Calculated properties

- Hf4GaSi [I422]: optB86b-vdW (remark: doubtful: it includes the strain energy of another functional's geometry) formation enthalpy -0.58 eV per atom
- OsKF₆ [R3̄m]: DFT (PBEsol) formation enthalpy -2.16 eV per atom
- Pd₂ZrP₂ [P3̄m1]: r2SCAN+rVV10 formation enthalpy -0.91 eV per atom
- AgSn3 [P4/mmm]: PBEsol+D3(BJ) (remark: doubtful: it includes the strain energy of another functional's geometry) formation enthalpy -0.04 eV per atom
- Ni₂IrRuSi₈ [P4/mmm]: PET-OMat-S (machine-learned potential) formation enthalpy -0.39 eV per atom
- Al₄GaAs₂P₃ [I4̄m2]: DFT (PBEsol) formation enthalpy -0.49 eV per atom
- BaCu2O2 [I41/amd]: HSE06 hybrid DFT formation enthalpy -1.42 eV per atom
- Ag₄SiGeS₆ [Cm]: r2SCAN meta-GGA formation enthalpy -0.37 eV per atom
- GaRhRuHf [F4̄3m]: MS0 formation enthalpy -0.93 eV per atom
- VLi₂I₃F [Immm]: DFT (PBEsol) formation enthalpy -1.25 eV per atom
- Ga₆AgCuSc₄ [Fmm2]: r2SCAN meta-GGA formation enthalpy -0.58 eV per atom
- Pt₂SSe₂Te [P3m1]: BEEF-vdW formation enthalpy -0.31 eV per atom
- Mg₆NPAs₂ [Fm3̄m]: DFT (PBEsol) formation enthalpy -0.55 eV per atom
- zinc blende BiIn: PBEsol+D3(BJ) formation enthalpy 0.13 eV per atom
- Ga2CO [R-3m]: BEEF-vdW formation enthalpy -0.35 eV per atom
- Ba5S4Se [C2/m]: r2SCAN+rVV10 (remark: doubtful: it includes the strain energy of another functional's geometry) formation enthalpy -2.47 eV per atom
- La₂Cl₃I₃ [P6̄]: SG4 (remark: doubtful: it includes the strain energy of another functional's geometry) formation enthalpy -2.02 eV per atom
- Ir₆WTi [P4/mmm]: r2SCAN meta-GGA formation enthalpy -0.60 eV per atom
- RhKSSe [R3m]: DFT-LDA formation enthalpy -0.92 eV per atom
- Pd₂P₄S₁₁O [P2]: WC (remark: doubtful: it includes the strain energy of another functional's geometry) formation enthalpy -0.31 eV per atom
- LaCoH6 [R-3m]: DFT (PBEsol) formation enthalpy -0.48 eV per atom
- Cu₄Ni₅CoLa₂ [Cmmm]: r2SCAN meta-GGA formation enthalpy -0.18 eV per atom
- Zr3InN [Pm-3m]: HSE06 hybrid DFT formation enthalpy -0.92 eV per atom
- MgAsTe [Pmn2₁]: DFT-LDA (remark: doubtful: it includes the strain energy of another functional's geometry) formation enthalpy -0.29 eV per atom
- Rh₃P₃I₅Cl [P31m]: vdW-DF-cx (remark: doubtful: it includes the strain energy of another functional's geometry) formation enthalpy -0.53 eV per atom
- Al₅MoSc₂ [I4mm]: r2SCAN+rVV10 formation enthalpy -0.36 eV per atom
- Cs2AuCuSe2 [C2/m]: r2SCAN+D3(BJ)-ATM formation enthalpy -0.86 eV per atom
- ScNbO4 [C2/m]: MACE-MPA-0 (machine-learned potential) formation enthalpy -3.19 eV per atom
- TiSi3C4 [P3m1]: TM formation enthalpy -0.21 eV per atom
- ZnHgCd₂Se₄ [R3m]: PET-MAD-S 1.6 (machine-learned potential) formation enthalpy -0.64 eV per atom
- InSr₃O [Pm3̄m]: BEEF-vdW formation enthalpy -1.33 eV per atom
- In₃PtPd₂ [P3̄m1]: DFT-LDA formation enthalpy -0.50 eV per atom